Computed values

crystal  symmetry  system  method  remark  result
InGaZnO4 in a low-density amorphous state at 5.53 g/cm³  -  H atom (neighbours Ga at 1.69 Å (which has 4 O), In at 1.99 Å (5 O); nearest O at 2.45 and 2.51 Å) at an O vacancy holding one H (charge -1; as H on metal; the missing O was bonded to 3 In and 1 Ga; nearest metals Ga at 2.0 Å, In at 2.2 Å, In at 2.3 Å, In at 2.7 Å and In at 3.0 Å)  DFT-r2SCAN  such values missed their lab check, which had only other elements; a learned potential made the glass; metals trap two of the electrons, and in HSE06 such forms are almost never as stable as charge +1  ²H QCC (C_Q) 0.042 MHz; EFG asymmetry parameter η 0.74
diamond cubic Si  Fd-3m  As on Si's site next to interstitial N, charge 0, Cs symmetry, local vibrational mode: the 3rd highest of 3  DFT-r2SCAN  -  ν_harm(¹⁵N) − ν_harm(¹⁴N) for isotopic substitution of the defect N -3.0 cm-1; harmonic frequency shift on substituting ³⁰Si for ²⁸Si at a neighboring site 1.80 Å from the defect N atom -10.4 cm-1